| formula | space group | system | experiment | method | remark | result |
|---|---|---|---|---|---|---|
| CaLaIr | No. 107 | - | - | WC | - | computed bandgap energy 0.00 eV |
| TaNi2Ag | No. 123 | - | - | r2SCAN meta-GGA | - | ρ_calc 11.92 g/cc; average nearest-neighbor distance ⟨dNN⟩ 2.605 Å; lattice parameter a 3.075 Å; c 5.985 Å; ⟨d⟩ from the Ta site to its 12 NNs 2.723 Å |
| Ni3Sn-type MoRh3 | - | - | - | r2SCAN meta-GGA | without LO-TO splitting | highest-frequency Γ mode without LO–TO splitting 239 cm^-1 |
| ScRhPtSn | No. 119 | - | - | PET-MAD-S 1.6 (machine-learned potential) | - | cell volume per atom 16.9 Å³ per atom |
| ScHf4Ti | No. 38 | -1.2% equibiaxial strain in (100) | - | PET-OMat-S (machine-learned potential) | - | cell volume per atom 21.3 Å³ per atom |
| Au3TaSe4 | P-43m | - | - | TASK | - | electron effective mass m* 0.21 m₀ |
| In2AuAg | No. 225 | - | - | r2SCAN meta-GGA | - | density of states N(E) averaged over approximately EF ± 0.2 eV 0.374 states/eV per atom; ħω_p (directional average) 8.725 eV; direction-averaged resistivity scaling figure of merit (ρ0λ) 8.351 10⁻¹⁶ Ω m² |
| rock-salt GeSe | - | - | GeSe (orthorhombic, Pnma): band gap = 1.16 eV | PBEsol0 | doubtful: the k-points may have missed a band edge, or a crossing of bands | computed bandgap energy 0.78 eV |
| BaSr3Cl4I4 | I4mm | on the lattice of BaSr3Cl4Br4 | - | DFT (PBEsol) | - | static εr 7.4 |
| Al4NAs3 | No. 38 | +0.5% equibiaxial strain in (001) | - | SevenNet-l3i5 (machine-learned potential) | - | strain energy Es 0.220 meV per atom; average in-plane stress (tensile positive) 0.356 GPa |
| PtGeS | No. 29 | - | - | DFT-LDA | doubtful: it includes the strain energy of another functional's geometry | formation energy from the elements -0.73 eV atom⁻¹ |
| Ti2CN4 | No. 164 | - | - | DFT (PBEsol) | - | lowest zone-center optical phonon frequency (negative if imaginary) 165.0 cm^-1; average ε∞ 10.36; zero-frequency electronic refractive index (directional average) 3.219 |